Formula & Case & Theory & Remark & Core-level Zn 2p binding-energy shift (relative to its element's mean in the defect-free film) [eV] \\
\hline
InGaZnO₄ in a low-density amorphous state at 5.53 g/cm³ & Zn atom (neighbours O at 2.01, 2.02, 2.03 and 2.47 Å; H at 1.71 Å; nearest metal Zn at 2.81 Å; 1.71 Å from the defect) at interstitial H (charge -1; as H on metal; nearest metals Zn at 1.7 Å, In at 1.9 Å, Zn at 2.9 Å, In at 2.9 Å and In at 3.4 Å) & r²SCAN ΔSCF & not checked against measurements; a learned potential made the glass; usually not the lowest form at this charge; without the cell's charged background, about 0.2 eV higher per unit of positive charge & 0.53 \\